DFT results

a 5-atom Au cluster on bare ZrN(100) (lowest heaped or upright form) was studied in r2SCAN+rVV10 (remark: the program warned about an electronic state), where its shortest Au-Au distance within the cluster equals 2.74 Å, its shortest distance to a surface Zr atom equals 2.78 Å, its net Bader charge on the cluster equals -2.71 e, its net Hirshfeld spin moment on the cluster equals 0.0 μB and its adhesion energy against the free cluster frozen in this shape (positive if bound) equals 9.72 eV.

Within r2SCAN+rVV10, a 5-atom gold nucleus on the clean GaN(10-10) surface (most stable isomer not lying flat on the surface) is found to have a shortest Au-Au distance within the cluster of 2.56 Å, a shortest distance to a surface N atom of 2.07 Å, a net Bader charge on the cluster of -0.32 e, a net Hirshfeld spin moment on the cluster of 0.5 μB and an adhesion energy against the free cluster frozen in this shape (positive if bound) of 7.28 eV.

Within PBEsol, Ti(0001)-supported Au4 cluster (most stable isomer not lying flat on the surface) (remark: the program warned about an electronic state; the slab's magnetism may be an artefact) is found to have a shortest Au-Au distance within the cluster of 2.74 Å, a shortest distance to a surface Ti atom of 2.60 Å, a net Hirshfeld spin moment on the cluster of 0.0 μB and an adhesion energy against the free cluster frozen in this shape (positive if bound) of 11.44 eV.

Pt(111)-supported Au6 cluster (most stable isomer not lying flat on the surface) was studied in r2SCAN+rVV10 (remark: the program warned about an electronic state), where its shortest Au-Au distance within the cluster equals 2.64 Å, its shortest distance to a surface Pt atom equals 2.66 Å, its net Bader charge on the cluster equals 0.01 e, its net Hirshfeld spin moment on the cluster equals 0.0 μB and its adhesion energy against the free cluster frozen in this shape (positive if bound) equals 10.08 eV.